Hf3SbN (space group Pm-3m) / PET-OMat-S (machine-learned potential) / heat of formation: -0.68 eV/atom
Y2HfTiZn12 (space group P-6m2) / DFT-PBEsol / heat of formation: -0.24 eV/atom
cubic Mn2PtIn (space group F-43m) / SOGGA / heat of formation: -0.09 eV/atom
Hf3Zr2SSe9 (space group P3m1) / rev-vdW-DF2 / heat of formation: -1.39 eV/atom
trigonal Ag7Cu2Sn3 (space group P3m1) / PET-OMat-S (machine-learned potential) / heat of formation: 0.12 eV/atom
TiMoTaSe6 (space group P3m1) / DFT-HSE06 (remark: doubtful: it includes the strain energy of another functional's geometry) / heat of formation: -0.85 eV/atom
tetragonal Sc5Co4Si (space group P4/mmm) / DFT-HSE06 / heat of formation: -0.55 eV/atom
rhombohedral AgInSeTe (space group R3m) / DFT-HSE06 (remark: doubtful: it includes the strain energy of another functional's geometry) / heat of formation: -0.36 eV/atom
orthorhombic Hg2Sn2STe3 (space group Pmmm) / optB88-vdW (remark: doubtful: it includes the strain energy of another functional's geometry) / heat of formation: -0.21 eV/atom
orthorhombic ordered SnS0.5Se1.5 (space group Pmm2) / r2SCAN+rVV10 / heat of formation: -0.20 eV/atom
hexagonal CaRh3Si2 (space group P6/mmm) / DFT (LDA) / heat of formation: -0.95 eV/atom
FeMn (space group R-3m) / MACE-MPA-0 (machine-learned potential) (remark: not the ground state) / heat of formation: 0.05 eV/atom
C5H12Te4 (space group I-4) / rVV10 / heat of formation: 0.08 eV/atom
RbTeO4F (space group P-1) / DFT-r2SCAN (remark: doubtful: it includes the strain energy of another functional's geometry) / heat of formation: -1.05 eV/atom
tetragonal MgCoNi2B (space group P4/mmm) / DFT-PBEsol / heat of formation: -0.23 eV/atom
tetragonal ScPt5P (space group P4/mmm) / rMS-RPBEl / heat of formation: -0.86 eV/atom
antiperovskite Y3TlC (space group Pm-3m) / DFT-r2SCAN / heat of formation: -0.69 eV/atom
RuMoN2 (space group R-3m) / DFT-PBEsol / heat of formation: 0.15 eV/atom
rhombohedral Mo2SnC (space group R3m) / DFT-PBEsol / heat of formation: -0.04 eV/atom
CrPt6Pb (space group P4/mmm) / WC (remark: doubtful: it includes the strain energy of another functional's geometry) / heat of formation: -0.14 eV/atom
rhombohedral PbCd4Te5 (space group R3m) / TPSS (remark: doubtful: it includes the strain energy of another functional's geometry) / heat of formation: -0.35 eV/atom
monoclinic Lu2Si2S7 (space group C2/m) / DFT-PBEsol / heat of formation: -1.14 eV/atom
monoclinic BaAuN (space group C2/c) / PBEsol+D3(BJ) (remark: doubtful: it includes the strain energy of another functional's geometry) / heat of formation: -0.34 eV/atom
monoclinic CoPt4Ni8 (space group C2/m) / optPBE-vdW (remark: doubtful: it includes the strain energy of another functional's geometry) / heat of formation: -0.04 eV/atom